Computed values

Q: What does HSE06 on r²SCAN geometries give for a Zn atom (bonded to 4 O at 1.97 to 2.08 Å) in In-Zn-O in the amorphous phase (In:Zn at. ratio 5:1) (sample 4, generated by quenching, no defect introduced) (remark: such values missed their lab check; a learned potential made the glass)?
A: The ⁶⁷Zn quadrupolar coupling constant C_Q is -18.7 MHz.

Q: What does r2SCAN give for an O atom (bonded to 4 In; 3.67 Å from the defect) at an O vacancy with one H 4.1 Å away (charge -1; as H on metal; the missing O was bonded to 2 Ga and 1 Zn; the metals nearest to the vacant site are In at 2.0 Å, In at 2.1 Å, In at 2.4 Å, Ga at 2.8 Å and Ga at 3.5 Å) in am-InGaZnO$_4$ (remark: such values missed their lab check; a learned potential made the glass; it may ionize in a larger cell; metals trap two of the electrons, and in HSE06 such forms are almost never as stable as charge +1)?
A: The ¹⁷O quadrupole coupling constant (C_Q) is -1.14 MHz and the electric-field-gradient (EFG) asymmetry η is 0.58.

Q: What does LAK give for H on O's site in a stack of amorphous Al2O3 between Ru(0001) electrodes (8.1 Å from the electrode's outer plane at interface 1, in the amorphous Al2O3, at a site bonded to 3 Al, 10.5×10¹³ per cm²) (remark: one site in one model; includes another atom's leaving its site; includes a wider rearrangement of the stack; far spins add noise; not checked against measurements)?
A: The defect formation energy at the electrode Fermi level, referenced to H$_2$ and O$_2$ molecules is 2.21 eV.

Task: estimate the harmonic transition-state theory on RPBE//rev-vdW-DF2 result for the reaction SiH3F* → SiH3* + F* on Co/Si-terminated CoSi2(110) (remark: it probably has a faster way to split; only an estimate, as no saddle converged; a reactant or product has no intact minimum).
Answer: log10(k$_{rev}$/s⁻¹) at 300 °C, per site at unit coverages 7.5

Q: What does HSE06 on r²SCAN geometries give for an O atom (bonded to 1 In, 1 Ga and 1 Zn at 1.82 to 2.17 Å) in amorphous indium gallium zinc oxide with an atomic ratio of In:Ga:Zn = 1:3:6 (sample 8, generated by quenching, no defect introduced) (remark: such values missed their lab check; a learned potential made the glass)?
A: The ¹⁷O quadrupole coupling constant (C_Q) is 5.55 MHz.

Q: What does PBE0-D3(BJ) on r²SCAN+rVV10 geometries give for the reaction Ge-Se + NH3 → Ge-NH2 + H-Se of one molecule with one Ge-Se bond in GeSe$_2$ in non-crystalline form (mean value for 3 representative bonds) (remark: the same calculation in r2SCAN+rVV10 missed its lab check on reaction energies; a learned potential made the glass)?
A: The overall reaction energy from the free gas molecule and guest-free glass to the product (negative if downhill) is 0.81 eV.

Task: estimate the HSE06-D3(BJ)//r²SCAN+rVV10 with a ωB97M-V cluster correction result for the etch step (*O)2SiF2 + HF(g) + HF(g) → (*O)SiF3 + *OH + HF(g) (HF breaking the Si-O back bond, with a second HF as the proton's relay; once the site has reacted with 1 HF) on amorphous SiO2 with 1.4 free OH per nm² (at the Si that starts bonded to F at 1.58, F at 1.58, O at 1.59 and O at 1.61 Å, whose 1.59 Å bond breaks, 1.45 nm² cell) (remark: not checked against measurements; one patch of a glass that a learned potential made; one site of one small amorphous model; the surface is metastable, as it has a lower form).
Answer: co-adsorption energy of the two reactant molecules (negative if bound) -0.93 eV

Task: estimate the optB88-vdW//rev-vdW-DF2 result for the elementary step H$_2$O* + Cl* ⟶ HCl* + OH* on Cl-precovered Mo(110) at 5.3 Cl per nm² (simulation cell of 1.12 nm² in the surface plane) (remark: the same calculation in rev-vdW-DF2 missed its lab check on clean surfaces' barriers; the saddle has no imaginary mode on a rigid slab; the layer rearranges into a higher form than its reference, and a lower one may exist; the clean surface's value is doubtful).
Answer: transition-state destabilisation relative to the clean surface, both energies referenced to the gas (positive = less stable) 0.29 eV

Q: What does r²SCAN+rVV10 give for a neutral B atom on Ga's site in H-covered GaN(000-1) (H on three top atoms in four, 1.05 nm² cell) (remark: this method missed its lab check)?
A: The E$_{seg}$(6→2), negative = favourable is -0.86 eV and the E(layer 4) − E(layer 6) is -0.07 eV.

Q: What does r²SCAN+rVV10 give for the reaction P-O + HBr → P-Br + H-O of one molecule with one P-O bond in P2O5-SiO2 glass with an atomic ratio Si:P of 8:1 (model composition Si$_{32}$P$_4$O$_{74}$) (attack on P in one PO4 unit, breaking a representative 1.56 Å bond to the O that bridges 1 P and 1 Si at 127°) (remark: the glass is a bond-switching model; other bonds change too; the highest of 2 saddles; a higher saddle may lie on the way)?
A: The zero-point energy correction to the transition-state energy relative to the free gas and the empty glass is 0.08 eV.

Q: What does transition-state theory on r²SCAN+rVV10 give for the etch step Cl2(g) → Cl (on a further Si) + Cl (on a further Si and its neighbour Si), with the surface's Si-Si parted (the first reaction of Cl2 near the C-Si dimer bond of (*Si)2(*SiCl)CCl; C in place of the reacting Si atom) on Cl/Si(100)-(2×1) with Cl-Si-Si-Cl dimers (periodic slab with a lateral area of 1.18 nm²) (remark: this method missed its lab check on barriers; a higher saddle may lie on the way; a lower path may exist; another bond may react more easily)?
A: The log10(r/s⁻¹) for barrier crossing per vacant site from the gas at 1 Torr and 25 °C is -3.6, the log10(r/s⁻¹) for barrier crossing per vacant site from the gas at 1 Torr and 250 °C is -1.1, the log10(r/s⁻¹) for barrier crossing per vacant site from the gas at 1 Torr and 600 °C is 0.4, the log₁₀[k(25 °C)/s⁻¹] for reaction from the adsorbed complex is 3.1 and the log₁₀[k(250 °C)/s⁻¹] for reaction from the adsorbed complex is 6.6.

Q: What does PBEsol on rescaled r²SCAN geometries give for Ar trapped at a vacancy in Ru [P63/mmc] (Ar next to 12 Ru, including the vacancy's formation, Ar taken from Ar gas) (remark: not checked against measurements)?
A: The solution energy without ZPE correction is 8.63 eV and the solution energy including r2SCAN zero-point energy is 8.65 eV.